With PBEsol on HSE06 geometries, we obtain for a H–F defect pair (H$_{\mathrm{i}}$–F$_{\mathrm{i}}$) in m-ZrO$_2$ (charge -1, spin 1/2, about C1 symmetry, nucleus: Zr with 7 O at 2.08 to 2.27 Å, 3.24 Å from the atom with the most spin) (remark: hardly checked against measurements for such a metal; this charge is never the stable one; the orbital term is left out, and may be large; the isotropic part lacks core polarization) a ⁹¹Zr anisotropic hyperfine coupling constant b (A∥ = a + 2b) of -5.35 MHz.